Task: estimate the DFT-r2SCAN result for Li6MgSr2 (space group P-3m1).
Answer: B0 15 GPa